Task: estimate the r2SCAN ΔSCF on r2SCAN+rVV10 geometries result for an I atom (bonded to Si of the surface) of reacted HI (split into I (on Si) and H (on Si)) on pristine NiSi(010) in the Pnma setting with b as the smallest lattice parameter (surface coverage 0.89 nm⁻²) (remark: its lab check passed, but had no case like this; the thin slab distorts; the surface is metastable, as it has a lower form; other products may be lower).
Answer: I 3d5/2 binding energy (referenced to the Fermi level, calibrated to one measured line) 619.21 eV

Q: What does HSE06 ΔSCF on r2SCAN+rVV10 geometries give for an I atom (bonded to Ta; I-Ta 2.71 Å; one of 2 alike) of gaseous tantalum pentaiodide (TaI5) (isolated gas-phase molecule) (remark: its lab check passed, but lacked some of these elements)?
A: The I 3d5/2 core ionization energy (vacuum-level reference, calibrated using one measured peak) is 625.72 eV and the I 3d5/2 binding energy shift relative to I bonded to H in gas-phase HI is -1.84 eV.

Q: What does HSE06 ΔSCF on r2SCAN+rVV10 geometries give for an I atom (in HfI3; bonded to Hf; accepting an H bond from O; one of 3 alike) of the adsorbed product of the step O-H* + HfI4 → O-HfI3* + HI on silanol-terminated SiO₂ (α-cristobalite, (101) face) with 4.9 single ≡Si–OH sites per nm² (surface coverage 0.61 nm⁻²) (remark: its lab check passed, but had no case like this; the product may have lower forms)?
A: The iodine 3d5/2 ionisation energy referred to the adsorbate-free surface's vacuum level after calibration against a single measured line is 625.35 eV.

Task: estimate the r2SCAN ΔSCF on r2SCAN+rVV10 geometries result for an I atom (bonded to Si) of intact adsorbed SiI4 on amorphous Al2O3 with 7.2 OH per nm² (coverage 0.90 per nm²) (remark: its lab check passed, but had no case like this; one small patch, and a learned potential made the glass; the surface is metastable, as it has a lower form; at best metastable, as a reacted form is lower).
Answer: iodine 3d5/2 ionisation energy referred to the adsorbate-free surface's vacuum level after calibration against a single measured line 623.48 eV